DFT results

Within r²SCAN, MgCa4B3N6 in Im-3m, no. 229 (remark: metallic, and in good metals electrons carry most of the heat) is found to have a ratio of bulk modulus to shear modulus of 2.28, a vl of 7.49 km/s, a transverse wave speed cT of 3.94 km/s, an average sound speed v_avg of 4.41 km/s, a Debye characteristic temperature of 561 K and a minimum lattice thermal conductivity κ_min of 1.6 W/(m·K).
manganese tetraboride in Immm, no. 71 was studied in r²SCAN, where its D(EF) equals 0.058 per eV per atom.
ZnRh4Sr2Ge3 in P-4m2, no. 115 was studied in r²SCAN, where its enthalpy of formation equals -0.7 eV/atom.
PdIrTi2 in P4/mmm, no. 123 was studied in r²SCAN, where its ε2^inter(0.5 eV) equals 50, its ε2^inter(0.75 eV) equals 38, its ε2^inter(1 eV) equals 36, its ε2^inter(1.25 eV) equals 31, its ε2^inter(1.5 eV) equals 33 and its ε2^inter(2 eV) equals 21.
Nb4Zr2C3As3 in C2/c, no. 15 was studied in r²SCAN, where its Zr-4d N(EF) per eV per Zr atom equals 0.27, its Nb-4d N(EF) per eV per Nb atom equals 0.47, its C-2p N(EF) per eV per C atom equals 0.063, its As-4s N(EF) per eV per As atom equals 0.011 and its As-4p N(EF) per eV per As atom equals 0.089.
NbCrTe4 in P2/m, no. 10 was studied in r2SCAN+rVV10, where its ρλ along the worst axis equals 567 ×10⁻¹⁶ Ω m².
Within r2SCAN + SOC, InCsIBr in Pm, no. 6 is found to have a r2SCAN Eg w/ SOC of 1.87 eV.
TiPdAg in I4mm was studied in r²SCAN, where its nearest-neighbour Ti–Pd distance equals 2.67 Å and its nearest-neighbour Pd–Ag distance equals 2.78 Å.
Pb2CdO2At2 in C2/m, no. 12 was studied in r2SCAN+rVV10, where its effective hole mass parallel to b equals 0.25 m_0, its hole eff. mass (12° from ab-plane normal) equals 1.7 m_0 and its hole effective mass at 12° from the a axis equals 7.0 m_0.
Pt3Fe in I4/mmm, no. 139 was studied in r²SCAN, where its elastic constant C11 equals 306 GPa, its elastic constant C12 equals 220 GPa, its elastic constant C13 equals 200 GPa, its elastic constant C33 equals 332 GPa, its elastic constant C44 equals 103 GPa and its elastic constant C66 equals 119 GPa.
In4Pt4Mg3 in Immm, no. 71 was studied in r²SCAN, where its ρλ along the worst axis equals 19.8 ×10⁻¹⁶ Ω m².
Within r²SCAN, ordered Zr0.8Ti0.2N in I4/m, no. 87 is found to have an elastic constant C16 of 34.5 GPa.
PdCo2Y3 in P4/mmm, no. 123 was studied in r²SCAN, where its nearest-neighbour Y–Co distance equals 2.91 Å and its nearest-neighbour Y–Pd distance equals 3.01 Å.
Within r2SCAN+U, In2CrF6 in P-1 is found to have a mean Bader basin volume V_Bader of In of 18.4 Å^3, a mean Bader basin volume V_Bader of Cr of 11.1 Å^3 and a mean Bader basin volume V_Bader of F of 14.9 Å^3.
ZnOs2U2 in Immm, no. 71 was studied in r²SCAN, where its nearest-neighbour Os–Zn distance equals 2.64 Å and its nearest-neighbour U–U distance equals 2.70 Å.
Hf3Ti2Cu3 in Immm was studied in r²SCAN, where its Hf-5d N(EF) per eV per Hf atom equals 1.30, its Ti-3d N(EF) per eV per Ti atom equals 0.96 and its Cu-3d N(EF) per eV per Cu atom equals 0.21.